- fluorinated alpha-Al2O3(0001), 10.2 F/nm², reaction Al* + F* + Ga(NMe2)3(g) → Al(NMe2)* + GaF(NMe2)2(g) at a top Al atom (originally bonded to 3 F and 3 O), reconstructed surface, 1.37 nm² cell: r2SCAN+rVV10 (remark: not checked against measurements; the starting site has a lower form; the surface has many rebuilt forms, and lower ones may exist) reaction energy of the ligand's uptake -0.67 eV
- 5-fold site on the GaF3(01-12) surface, reaction Ga(OCH3)* + F* + CH3OH(g) → Ga(OCH3)2* + HF(g) at a top Ga atom (originally bonded to 5 F), cell area 2.01 nm²: ωB97M-V//r2SCAN+rVV10 (remark: not checked against measurements; a state may be metastable) reaction energy of the ligand's uptake 0.19 eV
- CuCl (110), reaction Cu* + CNCH3(g) → Cu(CNCH3)* at a top Cu atom (originally bonded to 3 Cl), cell area 1.60 nm²: RPBE//r2SCAN+rVV10 (remark: not checked against measurements; the whole slab distorted, so it may not be the real surface) reaction energy of the ligand's uptake -0.88 eV
- amorphous AlOF, reaction Al(NMe2)2* + F* + HNMe2(g) → Al(NMe2)3* + HF(g) at a top Al atom (originally bonded to 4 F and 2 O), reconstructed surface, 1.39 nm² cell: r2SCAN+rVV10 (remark: not checked against measurements; a state may be metastable; one site of one small amorphous model) reaction energy of the ligand's uptake 3.11 eV
- β-phase Si3N4(0001) with surface densities of 6.0 nm⁻² for fluorine and 6.0 nm⁻² for NH, reaction Si* + F* + HCl(g) → SiCl* + HF(g) at a top Si atom (originally bonded to 3 N and 1 F), cell area 1.50 nm²: RPBE//r2SCAN+rVV10 (remark: not checked against measurements) reaction energy of the ligand's uptake 0.70 eV
- m-ZrO2(-111) fluorinated to 18.0 F per nm², reaction ZrBr3* + F* + SiBr4(g) → ZrBr4* + SiFBr3(g) at a top Zr atom (originally bonded to already come out onto the surface, 6.4 Å from its site, and has 6 F), reconstructed surface, 1.33 nm² cell: r2SCAN+rVV10 (remark: not checked against measurements; a state may be metastable; includes a rearrangement of the surface; the surface has many rebuilt forms, and lower ones may exist; the surface is metastable, as it has a lower form) reaction energy of the ligand's uptake -0.09 eV
- unpassivated Cr2O3(01-12) surface, reaction Cr(acac)2* + Hacac(g) → Cr(acac)3* + H* (on O) at a top Cr atom (originally bonded to 5 O), cell area 1.32 nm²: r2SCAN+rVV10 (remark: not checked against measurements; a state may be metastable; crowded by its periodic images) reaction energy of the ligand's uptake -1.40 eV
- clean rutile SnO2(110) surface, reaction Sn(OCH3)2* + CH3OH(g) → Sn(OCH3)3* + H* (on O) at a top Sn atom (originally bonded to 5 O), cell area 1.29 nm²: r2SCAN+rVV10 (remark: not checked against measurements; a state may be metastable; sensitive to the slab's thickness) reaction energy of the ligand's uptake -0.86 eV
- amorphous HfO2 with 6.7 F per nm², reaction HfH2* + F* + H2(g) → HfH3* + HF(g) at a top Hf atom (originally bonded to 5 F and 1 O), 1.19 nm² cell: rev-vdW-DF2//r2SCAN+rVV10 (remark: not checked against measurements; one patch of a glass that a learned potential made; the surface is metastable, as it has a lower form) reaction energy of the ligand's uptake 2.00 eV
- 5-fold site on the ScF3(100) surface, reaction Sc* + F* + HNMe2(g) → Sc(NMe2)* + HF(g) at a top Sc atom (originally bonded to 5 F), cell area 1.62 nm²: RPBE//r2SCAN+rVV10 (remark: not checked against measurements; a state may be metastable) reaction energy of the ligand's uptake 1.74 eV
- (01-12) face of α-AlF3 after addition of one AlF3 formula unit, reaction Al(acac)2* + F* + Sn(acac)2(g) → Al(acac)3* + SnF(acac)(g) at the added Al atom (originally bonded to 5 F), cell area 1.92 nm²: ωB97M-V//r2SCAN+rVV10 (remark: not checked against measurements; a state may be metastable; crowded by its periodic images) reaction energy of the ligand's uptake -0.52 eV
- MgCl2 (10-14), reaction Mg* + Cl* + HNMe2(g) → Mg(NMe2)* + HCl(g) at a top Mg atom (originally bonded to 5 Cl), cell area 1.56 nm²: r2SCAN+rVV10 (remark: not checked against measurements) reaction energy of the ligand's uptake 1.15 eV
- fluorinated (010)-oriented beta-phase Ga2O3, fluorine areal density 11.6×10¹⁴ cm⁻², reaction Ga(OCH3)2* + F* + CH3OH(g) → Ga(OCH3)3* + HF(g) at a top Ga atom (originally bonded to 3 F and 2 O), cell area 1.37 nm²: HSE06-D3(BJ)//r2SCAN+rVV10 (remark: not checked against measurements; a state may be metastable; the surface is metastable, as it has a lower form) reaction energy of the ligand's uptake 0.10 eV
- fluorine-terminated bixbyite-type In2O3(111) with a F surface density of 3.4 nm⁻², reaction InCl2* + F* + SiCl4(g) → InCl3* + SiFCl3(g) at a top In atom (originally bonded to 3 O and 3 F), cell area 1.78 nm²: RPBE//r2SCAN+rVV10 (remark: not checked against measurements; a state may be metastable) reaction energy of the ligand's uptake -0.54 eV
- m-ZrO2(-111) fluorinated to 18.0 F per nm², reaction Zr* + F* + HCl(g) → ZrCl* + HF(g) at a top Zr atom (originally bonded to already come out onto the surface, 6.4 Å from its site, and has 6 F), reconstructed surface, 1.33 nm² cell: HSE06-D3(BJ)//r2SCAN+rVV10 (remark: not checked against measurements; the surface has many rebuilt forms, and lower ones may exist; the surface is metastable, as it has a lower form) reaction energy of the ligand's uptake 0.15 eV
- SnF4 (001), reaction SnCl* + F* + SiCl4(g) → SnCl2* + SiFCl3(g) at a top Sn atom (originally bonded to 6 F), cell area 1.65 nm²: r2SCAN+rVV10 (remark: not checked against measurements; a state may be metastable) reaction energy of the ligand's uptake -0.05 eV
- LaF3 (0001), reaction La* + CO(g) → La(CO)* at a top La atom (originally bonded to 9 F), cell area 1.33 nm²: ωB97M-V//r2SCAN+rVV10 (remark: not checked against measurements) reaction energy of the ligand's uptake -0.36 eV
- amorphous HfF4, reaction Hf* + F* + Zn(C2H5)2(g) → Hf(C2H5)* + ZnF(C2H5)(g) at a top Hf atom (originally bonded to 6 F), 1.39 nm² cell: ωB97M-V//r2SCAN+rVV10 (remark: not checked against measurements; one site of one small amorphous model) reaction energy of the ligand's uptake 1.05 eV
- HfF4(100), reaction HfCl2* + F* + SiCl4(g) → HfCl3* + SiFCl3(g) at a top Hf atom (originally bonded to 6 F), 1.52 nm² cell: ωB97M-V//r2SCAN+rVV10 (remark: not checked against measurements; a state may be metastable) reaction energy of the ligand's uptake 0.06 eV
- ZnF2 (110), reaction Zn(py)* + pyridine(g) → Zn(py)2* (py = pyridine) at a top Zn atom (originally bonded to 5 F), cell area 1.65 nm²: RPBE//r2SCAN+rVV10 (remark: not checked against measurements; a state may be metastable) reaction energy of the ligand's uptake 0.21 eV
- SrF2 (111), reaction SrH* + F* + SiH4(g) → SrH2* + SiH3F(g) at a top Sr atom (originally bonded to 7 F), cell area 1.29 nm²: rev-vdW-DF2//r2SCAN+rVV10 (remark: not checked against measurements) reaction energy of the ligand's uptake 1.35 eV
- unpassivated CoO(100) surface, reaction Co(acac)* + Hacac(g) → Co(acac)2* + H* (on O) at a top Co atom (originally bonded to 5 O), cell area 1.42 nm²: RPBE//r2SCAN+rVV10 (remark: not checked against measurements) reaction energy of the ligand's uptake 0.22 eV
- CaF2 (111), reaction Ca(acac)* + F* + Hacac(g) → Ca(acac)2* + HF(g) at a top Ca atom (originally bonded to 7 F), cell area 1.52 nm²: ωB97M-V//r2SCAN+rVV10 (remark: not checked against measurements; crowded by its periodic images) reaction energy of the ligand's uptake 0.29 eV
- amorphous HfOF2, reaction Hf(CH3)* + F* + Al(CH3)3(g) → Hf(CH3)2* + AlF(CH3)2(g) at a top Hf atom (originally bonded to 6 F), cell area 1.39 nm²: ωB97M-V//r2SCAN+rVV10 (remark: not checked against measurements; one site of one small amorphous model) reaction energy of the ligand's uptake 0.40 eV
- amorphous SiO2 with 4.1×10¹⁴ F atoms/cm², reaction Si* + F* + Hhfac(g) → Si(hfac)* + HF(g) at a top Si atom (originally bonded to 3 O and 1 F), cell area 1.45 nm²: r2SCAN+rVV10 (remark: not checked against measurements; one patch of a glass that a learned potential made) reaction energy of the ligand's uptake 0.74 eV
- fluorinated wurtzite ZnO(10-10), with 11.9 F per nm², reaction Zn* + F* + Hhfac(g) → Zn(hfac)* + HF(g) at a top Zn atom (originally bonded to 4 F and 1 O), 1.34 nm² cell: RPBE//r2SCAN+rVV10 (remark: not checked against measurements; the surface is metastable, as it has a lower form) reaction energy of the ligand's uptake 1.15 eV
- CoCl2(10-14), reaction Co* + Cl* + H(Me2amd)(g) → Co(Me2amd)* + HCl(g) (Me2amd = N,N'-dimethylacetamidinate) at a top Co atom (originally bonded to 5 Cl), 1.49 nm² cell: rev-vdW-DF2//r2SCAN+rVV10 (remark: not checked against measurements; another spin state is close in energy; its electronic state is in doubt) reaction energy of the ligand's uptake 0.12 eV
- bare rutile TiO2(110), reaction Ti(acac)3* + Hacac(g) → Ti(acac)4* + H* (on O) at a top Ti atom (originally bonded to 5 O), 1.15 nm² cell: r2SCAN+rVV10 (remark: not checked against measurements; a state may be metastable; crowded by its periodic images; sensitive to the slab's thickness) reaction energy of the ligand's uptake -0.32 eV
- β-ZrF4(100) slab with one ZrF4 unit added, reaction Zr* + F* + SiCl4(g) → ZrCl* + SiFCl3(g) at the added Zr atom (originally bonded to 6 F), cell area 1.54 nm²: ωB97M-V//r2SCAN+rVV10 (remark: not checked against measurements) reaction energy of the ligand's uptake -0.24 eV